Calculated properties

LDA run on Ta2TiC3 [I4/mmm] finished: density of states within about 0.2 eV of the Fermi energy = 0.324 states/eV per atom
TM run on Fr4SeS5 [Cm, no. 8] finished: volume = 34.9 Å³/atom
PET-OMat-S (machine-learned potential) run on ScHfN [P-6m2, no. 187] (remark: without LO-TO splitting) finished: highest phonon wavenumber at q = 0 (without LO–TO splitting) = 536 cm-1
r2SCAN run on NbAu [Cmme, no. 67] finished: volume = 17.6 Å³/atom
r2SCAN run on PdNi2Ga [P4/mmm, no. 123], biaxial ε∥ = -0.8%, (110) plane (remark: without LO-TO splitting) finished: highest phonon wavenumber at q = 0 (without LO–TO splitting) = 271 cm-1
PBEsol run on MgAg2TiSe4 [I-4, no. 82], [110]–[001] shear strain: +0.75% finished: average nearest-neighbor distance ⟨dNN⟩ = 2.469 Å, minimum distance from Ti to its nearest neighbors = 2.394 Å, longest Ti bond length in the first coordination shell = 2.395 Å
HSE06+BSE run on AlNbO4 (aluminum orthoniobate) [Pnc2, no. 30] finished: binding energy Eb of the lowest-energy direct exciton = 0.896 eV, photon energy of the first optically allowed exciton resonance = 4.106 eV, n(589 nm) with excitonic effects = 2.286
rVV10 run on LiO2Cl [Cmcm, no. 63], external pressure of 3 GPa finished: lowest optical phonon frequency at Γ (imaginary shown as negative) = 58.73 cm-1
HSE06 run on YSc2InN [P4/mmm, no. 123] finished: volume = 19.2 Å³/atom
PBEsol run on Zn2Ga3AlO8 [R-3m, no. 166], biaxial ε∥ = -3%, (0001) plane finished: calculated minimum direct energy gap = 3.073 eV
GFN1-xTB (tight binding) run on Ga4PAs3 [Amm2, no. 38] finished: volume = 23.6 Å³/atom
LDA run on Ta2CrFe [Fm-3m, no. 225], biaxial ε∥ = +1%, (001) plane finished: volume = 13.9 Å³/atom
PBEsol run on Sr2CaCu [P4mm, no. 99] finished: volume = 34.8 Å³/atom
PET-OMat-S (machine-learned potential) run on Zr6GaZn [P-6m2] finished: volume = 20.8 Å³/atom
PBEsol run on CuAlSn2O6 [R3, no. 146], external pressure of 16 GPa (remark: without LO-TO splitting) finished: highest phonon wavenumber at q = 0 (without LO–TO splitting) = 724 cm-1
PBEsol run on ZnFe7N2 [I4/mmm, no. 139] finished: E_f = -0.01 eV atom⁻¹
r2SCAN run on TiAl3 [P63/mmc] finished: compression modulus = 114 GPa [experiment: TiAl3 (tI8, I4/mmm): bulk modulus 105.6 GPa (polycrystal, average of single-crystal constants)]
r2SCAN run on Hf2WSi6 [C222, no. 21] finished: E_f = -0.40 eV atom⁻¹
SG4 run on Cu3In2GaO6 [C2/m, no. 12] finished: calculated E_gap = 0.46 eV
r2SCAN+D4 run on Ag3SO4F [P-43m, no. 215], uniaxially strained by -3% along [110] finished: volume = 13.6 Å³/atom
WC run on Y3Mg2Al [P4/mmm, no. 123] finished: volume = 25.2 Å³/atom
LDA run on Zn3S2Se [Pmn2_1, no. 31] finished: calculated minimum direct energy gap = 1.516 eV
HSE06 run on BSiPN4 [R3, no. 146] finished: calculated minimum direct energy gap = 6.118 eV, hole conductivity effective mass (directional harmonic mean) = 1.122 mₑ
PBEsol run on HfThSi2O8 [I-4m2, no. 119] finished: electron effective mass = 1.70 mₑ